Calculated properties

According to r2SCAN, an O atom (bonded to 1 In and 2 Zn at 1.83 to 2.11 Å) in a-InGaZnO4 (low density, 5.24 g/cc) (pristine, quenched model 6) (remark: such values missed their lab check; a learned potential made the glass) has a nuclear quadrupole coupling constant C_Q of ¹⁷O of 5.12 MHz and an asymmetry parameter of the nuclear quadrupole interaction of 0.35.